Sb4Se3S3 in Cm was studied in PBEsol+D3, where its mixing enthalpy with respect to R-3m Sb2S3 and R-3m Sb2Se3 equals 7.136 meV/atom.